Crystal & Case & Method & Remark & Result \\
\hline
Si(110), with one H on each top Si atom & band of the Si-H stretch of SiH bonded to three Si (5 modes per cell) at the reacting site before the step Si-H* + MoO2Cl2 → Si-MoO2Cl* + HCl, 1.3 nm² cell & r2SCAN+rVV10 & - & harmonic freq. (intensity-weighted avg.) 2142 cm^-1; ν$_{anh}$ (Morse estimate) 2062 cm^-1; harmonic frequency of the deuterated isotopologue (D replacing H) 1540 cm^-1 \\
alpha-quartz SiO$_2$ & As$_{\mathrm{Si}}$–F$_{\mathrm{O}}$, charge 0, C1 symmetry, local vibrational mode: the only one, mainly a stretch of Si-F, in a phonon gap & RPBE at r2SCAN's lattice & its lab check passed, but had no case like this & harmonic wavenumber ν̃ 915 cm^-1 \\
β-Si$_3$N$_4$(0001) surface terminated with 6.0 NH$_2$ and 6.0 NH per nm² & band of the antisymmetric Mo-F stretch of F bonded to Mo (mixed with the wag of NH2 bonded to Si; motion of the slab's own bonds; 5 modes per cell) at the reacting site before the step N-MoF5* + N2H4 → N-MoF4(NHNH2)* + HF (earlier: MoF6 binds at N-H and loses F as HF; one surface proton had also moved), 1.5 nm² cell & r2SCAN+rVV10 & such values missed their lab check in r2SCAN+rVV10; less sure, as it couples to atoms that were held & harmonic freq. (intensity-weighted avg.) 548 cm^-1; harmonic frequency of the deuterated isotopologue (D replacing H) 520 cm^-1 \\
hydroxylated ($\bar{1}$11)-oriented monoclinic HfO$_2$ surface with 2.3 × 10¹⁴ terminal and 2.3 × 10¹⁴ bridging OH per cm² & band of the bend of OH bonded to two Hf (the higher in wavenumber of 2 such; one mode per cell) at the reacting site after the step O-H* + O-HfCl3* → (O)2HfCl2* + HCl (earlier: HfCl4 binds at O-H and loses Cl as HCl), 1.3 nm² cell & PBEsol & such values missed their lab check in r2SCAN+rVV10; the product may have lower forms & band position (harmonic approximation) 1127 cm^-1 \\
4H-SiC & C$_{\mathrm{i}}$, 4H polytype, charge 0, Cs symmetry, local vibrational mode: the 3rd highest of 4, mostly of atoms other than the defect's C & HSE06 at r2SCAN's lattice & the ground state's spin is unsure & harmonic wavenumber ν̃ 1034 cm^-1 \\